Calculated properties

According to r2SCAN, a (110) slab of MnCoPt2Ni2 intermetallic (P2/m) (13.7 Å slab) has a net magnetic moment μ of 1.38 Bohr magnetons per atom.
According to PBEsol, the (110) surface of Fe8Ga (I4/mmm) (17.9 Å film) has a net magnetic moment μ of 1.88 Bohr magnetons per atom.